DFT results

With r2SCAN + SOC, we obtain for electrons in CsCdBr3 [P63/mmc] a Seebeck coefficient α for a doping density of 1e+18/cm³ at 600 K of -453 μV K⁻¹, a Seebeck coefficient α for a doping density of 1e+19/cm³ at 600 K of -260 μV K⁻¹, a Seebeck coefficient α for a doping density of 1e+20/cm³ at 600 K of -105 μV K⁻¹ and a Seebeck coefficient α for a doping density of 1e+21/cm³ at 600 K of -63 μV K⁻¹.